Calculated properties

Crystal & Symmetry & Functional & Remark & net spin moment [μB/atom] \\
\hline
Y9N11 & P4/mmm & r²SCAN & - & 0.00 \\
orthorhombic Pr2SeS2 & Pnma, #62 & HSE06+D3 & 4f moments left out & 0.00 \\
rhombohedral Ga5Se7 & R-3, #148 & r2SCAN+rVV10 & - & 0.00 \\
ScNbFeAl3 & P-3m1 & r²SCAN & - & 0.14 \\
cubic Sc4MgCu3 & Im-3m, #229 & r²SCAN & - & 0.00 \\
trigonal Li2Ta7Se12 & P-31m, #162 & r²SCAN & the magnetic order is undecided & 0.06 \\
orthorhombic KNaCa2Gd4Al2Ti2O16 & Cmm2, #35 & r²SCAN & the magnetic order is undecided & 0.00 \\
monoclinic ThSnO4 & P2/c, #13 & HSE06+D3 & - & 0.00 \\
monoclinic PbSc2ZrS6 & C2/m, #12 & r2SCAN+rVV10 & - & 0.00 \\
rhombohedral Y17Zr20N40 & R-3m, #166 & r²SCAN & - & 0.00 \\
tetragonal YTiSi & P4/nmm, #129 & PBEsol & - & 0.00 \\
orthorhombic PrPaO4 & Pbcm, #57 & r²SCAN & 4f moments left out & 0.00 \\